ZnSnAsP (I-42d), random solid solution
functional: hybrid DFT (HSE06)
computed band gap in the presence of spin-orbit coupling: 1.16 eV
computed bowing constant of the band gap: 0.11 eV

barium hafnium titanium oxide (Ba3Hf2TiO9) (P-3m1), (10-10) facet, terminated by a half layer of O, with BaTiO beneath and, on the other side, terminated by a half layer of O, with BaHfO, 2 O and BaHfO beneath
functional: DFT (r2SCAN)
avg. surface energy γs: 1.27 J/m^2
average isotropic surface stress (positive = tensile): -0.2 N/m

strontium tin oxide (Sr2SnO4) (Cmce), Sr vacancy migration, ion charge: 2, path: the easiest
functional: HSE06 on a learned potential's paths
diffusion energy barrier: 1.07 eV

intermetallic ZrIrSn (P-62c), neutral V_Ir center, site 2b at 0 0 0.25, Ir-rich
functional: DFT (r2SCAN)
ΔEf: 2.09 eV

Nb3Sn0.5Rh0.5 (Pm-3n), random solid solution
functional: DFT (r2SCAN)
atomic volume: 17.8 Å³/atom

barium yttrium copper selenide (BaYCuSe3) (Cmcm), V_Y center, in the growth that favours it most
functional: r²SCAN+rVV10 with HSE06 band edges
defect formation energy of the +1 charge state for EF at the valence band edge: 2.50 eV
defect formation energy of the -3 charge state for EF at the valence band edge: 4.07 eV

wolframite-type GaTaO4, W_Ta center
functional: hybrid DFT (HSE06)
E(+/0) - E_VBM: 3.74 eV
E_CBM - E(+/0): 1.44 eV
E(0/−) - E_VBM: 4.25 eV
E_CBM - E(0/−): 0.94 eV
E(−/2−) - E_VBM: 4.68 eV
E_CBM - E(−/2−): 0.50 eV

titanium platinum tin silicide (Ti2Pt2SnSi) (Pm), As_Si center, site 1b at 0.62 0.5 0.37
functional: r²SCAN with HSE06 band edges
remark: further charges may be stable
E(+/0) - E_VBM: 1.42 eV
E_CBM - E(+/0): 0.02 eV